Compound; Space group; System; Functional; Remark; Result
CsCl-type YIn; -; neutral indium monovacancy (VIn), 32-atom supercell, Y-rich conditions; DFT (LDA); doubtful: it includes the strain energy of another functional's geometry; E_f 0.6 eV
LaLu₃Co₂Sn₅; Cm, No. 8; -; PET-OMat-S (machine-learned potential); -; enthalpy of formation -0.5 eV/atom
TiTaGe; I4/mmm, No. 139; -; r2SCAN+SOC; -; N(E) within ~0.2 eV of EF 0.526 states/eV per atom
In₅P₃As₂; R3̄m, No. 166; (112̄0) slab, 5.8-Å-thick slab; DFT-HSE06; doubtful: it includes the strain energy of another functional's geometry; specific surface energy 0.6 J m⁻²
Sr4Zn4BiAs3F4; I4mm; -; HISS; doubtful: it includes the strain energy of another functional's geometry; ΔE_mix vs. P4/nmm SrZnBiF and P4/nmm SrZnAsF 13.50 meV per atom
Ca₂Pd; P6̄2m, No. 189; (101̄0) slab, 20.5-Å-thick slab; r2SCAN+SOC; -; work function 2.7 eV
Fe₁₃Ge₃; Pm3̄m, No. 221; antimony substituting for germanium (SbGe), 1 out of 6; PBEsol+DMFT; -; "largest paramagnetic-state d-shell local moment at long times 2.428 Bohr magnetons; max. instantaneous d moment 2.651 Bohr magnetons"
Ga₂Al₃N₄P; I4̄m2, No. 119; arsenic substituting for nitrogen (AsN) (next to 4 Al), 1 out of 20; DFT-HSE06; -; "theoretical maximum gap around the Fermi energy 0.657 eV; theoretical energy separation between the highest filled and lowest empty states 0.657 eV"
Mg₃Zn₅O₈; R3m, No. 160; antimony substituting for magnesium (SbMg) (site 3 of 3), 1 out of 9; DFT-r2SCAN; -; "theoretical maximum gap around the Fermi energy 1.529 eV; theoretical energy separation between the highest filled and lowest empty states 0.000 eV"
orthorhombic beryllium silicon nitride; Pna2₁, No. 33; niobium substituting for silicon (NbSi), 1 out of 8; DFT-PBEsol; -; substitution energy 3.6 eV
LaAu4; I4/mmm; (001) surface, 7.2 Å film; TM; -; N(E) within ~0.2 eV of EF 0.430 states/eV per atom
TiCu₃O₄; Cm, No. 8; (010) slab, 5.9-Å-thick slab; HISS; -; VBM depth below vacuum 6.6 eV
Ca₃Ag₂F₈; P2/m, No. 10; -; HSE03+SOC; -; theoretical smallest direct gap 4.075 eV
HfTiSe₂Te₂; P3m1, No. 156; -; vdW-DF2; -; N(E) within ~0.4 eV of EF 0.430 states/eV per atom
rhombohedral barium bismuthate; -; (101̄0) slab, 3.6-Å-thick slab; r2SCAN+SOC; doubtful: it includes the strain energy of another functional's geometry; specific surface energy 0.7 J m⁻²
AgZn₂BO₄; I4̄2m, No. 121; (100) slab, 4.7-Å-thick slab; DFT-PBEsol; -; VBM depth below vacuum 6.4 eV